Computed values

1. ordered Mg₀.₅Zn₀.₅Se (space group Pnma, orthorhombic): r²SCAN+rVV10 formation energy -1.00 eV/atom
2. ZnCo₂MnN (space group P4/mmm, tetragonal): r2SCAN formation energy -0.17 eV/atom
3. CaIn8 (space group I4/mmm): r2SCAN formation energy -0.16 eV/atom
4. MnNiP6 (space group C2/m): r2SCAN formation energy -0.34 eV/atom
5. BaGdCuFeO5 (space group P4mm): r²SCAN+U formation energy -2.46 eV/atom
6. N2BrCl (space group C2/c): r²SCAN+rVV10 formation energy -0.07 eV/atom
7. K2TeI4Cl2 (space group C2/m): r²SCAN+rVV10 formation energy -1.06 eV/atom
8. TmCuS2 (space group Pnma): r2SCAN formation energy -1.61 eV/atom
9. AlAuPd₅ (space group P4/mmm, tetragonal): r2SCAN formation energy -0.34 eV/atom
10. Pd2CuAu3 (space group Cmmm): r2SCAN formation energy -0.10 eV/atom
11. Y2CuSi3 (space group Fmmm): r2SCAN formation energy -0.80 eV/atom
12. Ga₅NiSc₆ (space group Cmmm, orthorhombic): r2SCAN formation energy -0.61 eV/atom
13. NpZr3N6 (space group R-3): r2SCAN formation energy -1.68 eV/atom
14. NiPdAuZn (space group F-43m): r2SCAN formation energy -0.19 eV/atom
15. C₆H₂₂N₄O₁₆P₄Zn₄ (space group P-1, triclinic): r²SCAN+rVV10 formation energy -1.11 eV/atom
16. CuPdO3 (space group Cmmm): r2SCAN formation energy -0.59 eV/atom